Calculated properties

Task: estimate the a fit to the RPA's screening (on r2SCAN's bands) result for spinel magnesium indium oxide in Fd3̄m.
Answer: screening parameter μ 1.39 Å⁻¹

Task: estimate the a fit to the RPA's screening (on r2SCAN's bands) result for trigonal PbCu₂SiS₄ in P3₂21.
Answer: screening parameter μ 1.28 Å⁻¹

Task: estimate the a fit to the RPA's screening (on r2SCAN's bands) result for monoclinic YGaTe₂ in P2₁/m.
Answer: screening parameter μ 1.24 Å⁻¹

Q: What does a fit to the RPA's screening (on r2SCAN's bands) give for melilite-type Y₂Be₂SiO₇?
A: The screening parameter μ is 1.46 Å⁻¹.

Q: What does a fit to the RPA's screening (on r2SCAN's bands) give for PbGa2O4 in Ama2?
A: The screening parameter μ is 1.30 Å⁻¹.

Q: What does a fit to the RPA's screening (on r2SCAN's bands) give for orthorhombic lithium gallate in Pna2₁?
A: The screening parameter μ is 1.37 Å⁻¹.

Q: What does a fit to the RPA's screening (on r2SCAN's bands) give for MgAl10O16 in Cm?
A: The screening parameter μ is 1.46 Å⁻¹.

Q: What does a fit to the RPA's screening (on r2SCAN's bands) give for cotunnite-type titanium dioxide in Pnma?
A: The screening parameter μ is 1.56 Å⁻¹.

Q: What does a fit to the RPA's screening (on r2SCAN's bands) give for cubic Mg₃ZnTe₄ in P4̄3m?
A: The screening parameter μ is 1.11 Å⁻¹.

Q: What does a fit to the RPA's screening (on r2SCAN's bands) give for SrC4O4 in I4/mcm?
A: The screening parameter μ is 1.37 Å⁻¹.

Q: What does a fit to the RPA's screening (on r2SCAN's bands) give for tetragonal ZrOTe in P4/nmm?
A: The screening parameter μ is 1.29 Å⁻¹.

Q: What does a fit to the RPA's screening (on r2SCAN's bands) give for half-Heusler ScRhTe?
A: The screening parameter μ is 1.38 Å⁻¹.

Q: What does a fit to the RPA's screening (on r2SCAN's bands) give for rhombohedral SbSiTe₃ in R3̄?
A: The screening parameter μ is 1.15 Å⁻¹.

Task: estimate the a fit to the RPA's screening (on r2SCAN's bands) result for AgGaTe2 in I-42d.
Answer: screening parameter μ 1.16 Å⁻¹

Task: estimate the a fit to the RPA's screening (on r2SCAN's bands) result for orthorhombic barium perchlorate in Fddd.
Answer: screening parameter μ 1.43 Å⁻¹

Task: estimate the a fit to the RPA's screening (on r2SCAN's bands) result for tetragonal Cu₂MgGeSe₄ in I4̄.
Answer: screening parameter μ 1.19 Å⁻¹

Q: What does a fit to the RPA's screening (on r2SCAN's bands) give for CuBS2 in I-42d?
A: The screening parameter μ is 1.39 Å⁻¹.

Q: What does a fit to the RPA's screening (on r2SCAN's bands) give for rhombohedral InSbTe₃ in R3m?
A: The screening parameter μ is 1.16 Å⁻¹.

Task: estimate the a fit to the RPA's screening (on r2SCAN's bands) result for monoclinic lanthanum orthoantimonate in P2₁/c.
Answer: screening parameter μ 1.41 Å⁻¹

Task: estimate the a fit to the RPA's screening (on r2SCAN's bands) result for Ca3Ti2O7 in I4/mmm.
Answer: screening parameter μ 1.42 Å⁻¹

Q: What does a fit to the RPA's screening (on r2SCAN's bands) give for YInO3 in R-3?
A: The screening parameter μ is 1.42 Å⁻¹.

Task: estimate the a fit to the RPA's screening (on r2SCAN's bands) result for orthorhombic AlSiCN in Pmn2₁.
Answer: screening parameter μ 1.41 Å⁻¹

Task: estimate the a fit to the RPA's screening (on r2SCAN's bands) result for CsSbTeO6 in Imma.
Answer: screening parameter μ 1.37 Å⁻¹

Q: What does a fit to the RPA's screening (on r2SCAN's bands) give for BaSe3 in P-421m?
A: The screening parameter μ is 1.23 Å⁻¹.